Relaxed structures from a DFT study of the ligand transfer F* + AlCl(CH3)2 → Cl* + AlF(CH3)2, which hands Cl to a top Si atom (originally bonded to 3 O and 1 F) on α-cristobalite SiO2(101) with 4.9 F per nm²

They can include metastable forms and reference structures, such as a clean host or a free molecule. Learned potentials proposed many of the starting structures, and made any amorphous part.

A slab (AlC2ClF8H14O56Si32), relaxed in r2SCAN+rVV10 with the first 40 atoms held:
114
Lattice="12.8567 0 0 -2.0524 12.6918 0 0 0 27.5" pbc="T T F"
H 7.08 2.814 6
H 3.353 5.987 6
H -0.375 9.16 6
H 8.755 12.333 6
H 1.73 0.184 6.474
H 10.859 3.357 6.474
H 7.132 6.53 6.474
H 3.405 9.703 6.474
O 5.86 1.102 7.332
O 2.133 4.275 7.332
O 11.262 7.448 7.332
O 7.535 10.621 7.332
Si 6.589 2.542 7.355
Si 2.862 5.715 7.355
Si -0.866 8.888 7.355
Si 8.264 12.061 7.355
Si 2.254 0.295 7.843
O 9.267 0.518 7.773
Si 11.383 3.467 7.843
O 5.539 3.691 7.773
Si 7.656 6.64 7.843
O 1.812 6.864 7.773
Si 3.929 9.813 7.843
O 10.941 10.037 7.773
O 0 2.816 7.898
O 9.129 5.989 7.898
O 5.402 9.162 7.898
O 1.675 12.335 7.898
Si 5.232 0.017 8.345
O 2.383 1.84 8.29
Si 1.505 3.19 8.345
O 11.512 5.013 8.29
Si 10.634 6.363 8.345
O 7.785 8.186 8.29
Si 6.907 9.536 8.345
O 4.058 11.358 8.29
O 7.806 2.577 8.414
O 4.078 5.75 8.414
O 0.351 8.923 8.414
O 9.481 12.096 8.414
Si 9.104 1.718 8.848
Si 5.378 4.894 8.84
Si 1.649 8.064 8.845
Si 10.778 11.237 8.845
O 10.408 2.673 8.865
O 6.681 5.848 8.865
O 2.952 9.02 8.865
O -0.775 12.192 8.865
O 5.256 0.642 9.837
O 1.542 3.808 9.842
O 10.662 6.987 9.835
O 6.94 10.169 9.831
O 8.901 1.129 10.334
O 5.182 4.301 10.325
O 1.448 7.463 10.327
O 10.568 10.64 10.326
Si 4.709 0.348 11.325
O 0.213 2.091 11.291
Si 0.957 3.523 11.318
O 9.368 5.267 11.315
Si 10.106 6.706 11.323
O 5.625 8.459 11.294
Si 6.378 9.889 11.317
O 1.899 11.615 11.31
O -0.075 4.687 11.731
O 9.059 7.861 11.734
O 5.334 11.044 11.73
Si 9.501 1.271 11.831
O 3.668 1.513 11.751
Si 5.794 4.473 11.811
Si 2.054 7.614 11.819
Si -1.678 10.785 11.817
O 10.969 0.604 11.901
O 7.25 3.794 11.902
O 3.526 6.954 11.889
O -0.21 10.12 11.873
O 5.941 6.023 12.227
O 2.194 9.167 12.233
O -1.531 12.34 12.231
Si 12.48 0.979 12.3
O 9.647 2.823 12.254
Si 8.762 4.162 12.321
Si 5.032 7.349 12.298
Si 1.294 10.498 12.305
O 5.913 0.386 12.392
O 2.153 3.531 12.411
O 11.32 6.744 12.385
O 7.586 9.911 12.385
O 8.517 0.495 12.836
Si 3.506 2.749 12.761
O 4.768 3.726 12.804
Si -0.233 5.894 12.796
O 1.072 6.832 12.826
Si 8.894 9.067 12.797
O 10.193 10.015 12.828
Si 5.17 12.235 12.811
F 12.543 1.565 13.757
F 8.811 4.751 13.776
F 5.073 7.923 13.759
F 1.318 11.068 13.764
F -0.434 5.301 14.23
F 8.692 8.479 14.233
F 4.972 11.638 14.24
H 6.496 2.069 14.345
F 3.374 2.183 14.251
H 6.496 3.625 15.176
C 6.344 2.552 15.314
H 7.144 2.193 15.969
Al 4.606 2.134 16.1
Cl 4.266 0.073 16.467
H 3.529 4.413 16.538
C 3.497 3.432 17.02
H 2.451 3.116 17.065
H 3.826 3.581 18.053
